First-principles data

Crystal  Case  Theory  Density of states N(E) averaged over approximately E_F ± 0.2 eV [states/eV per atom]  Spin polarisation near the Fermi level [%]  Largest single-site spin moment (m_max) [μ_B]
Co2Pt2NiAl  (110) thin film, roughly 8 angstroms thick  PBEsol  1.184  -46.60  2.039